DFT results

copper [Im-3m] was studied in rSCAN (remark: doubtful: it includes the strain energy of another functional's geometry), where its energy relative to fcc equals 30.31 meV atom⁻¹.